Formula & Symmetry & System & Functional & Effective volume of one added arsenic atom [Å³] & Change in total magnetization of the cell upon insertion of one As atom [Bohr magnetons] \\
\hline
Hf$_4$TiN$_5$ & #166 & As$_{\mathrm{i}}$ & DFT (r2SCAN) & 29.3 & 0.00 \\